Calculated properties

- amorphous C43H26B23Si8 at 2.093 g/cm³: r2SCAN with HSE06's shift (remark: a learned potential made the glass; this method failed a lab check: refractive index) refractive index at 633 nm 2.349